{"formula": "α-Ga2O3 (R-3c) with Ta/(Ta+Ga) = 3.12% (1.3×10²¹ cm⁻³)", "case": "periodic array of neutral dopants, undoped r2SCAN lattice, site symmetry 1, no SOC", "xc": "TASK on r²SCAN geometries", "remark": "not checked against measurements; another form is close in energy, and other methods may prefer it; dopant states pin the Fermi level, so the carrier count is an estimate", "mean energy of the fourth-lowest majority-spin Ta d level in the conduction band (above the valence band edge) [eV]": 6.00, "bottom of the fourth-lowest majority-spin Ta d level in the conduction band (above the valence band edge) [eV]": 5.96, "top of the fourth-lowest majority-spin Ta d level in the conduction band (above the valence band edge) [eV]": 6.02, "filling of the fourth-lowest majority-spin Ta d level in the conduction band [%]": 0.0, "share on Ta of the fourth-lowest majority-spin Ta d level in the conduction band [%]": 76}